- Ta4Pt4Al3In [P-43m]: GGA-PBEsol ΔHf -0.6 eV per atom
- LaZr2Sn [Cmcm]: GGA-PBEsol ΔHf -0.5 eV per atom